Q: What does r2SCAN give for Ru₂NbTa₃ [#65]?
A: The bulk modulus is 245 GPa.